First-principles data

CsLiPuO3 (P21/m, monoclinic) / r2SCAN+U / formation energy per atom: -2.66 eV atom⁻¹